First-principles data

[r2SCAN] cubic double perovskite TaScSr2O6: average electron effective mass = 0.63 m0
[r2SCAN+rVV10] C13H16N2O6 (P-1, triclinic): average electron effective mass = 14.00 m0
[r2SCAN] BiSr2KF8 (I4/mmm, tetragonal): average electron effective mass = 2.20 m0
[r2SCAN] K3Nb3O12B2 (P-62m, hexagonal): average electron effective mass = 0.63 m0
[r2SCAN+rVV10] Al2SrCl8 (P2/c, monoclinic): average electron effective mass = 0.53 m0
[r2SCAN] Lu2Ba3O5Te (P4/mmm, tetragonal): average electron effective mass = 0.52 m0
[r2SCAN] K3Tl3PbO8 (R-3m): average electron effective mass = 0.37 m0
[r2SCAN+rVV10] Tl3CeSb2Se6 (C2/m): average electron effective mass = 0.22 m0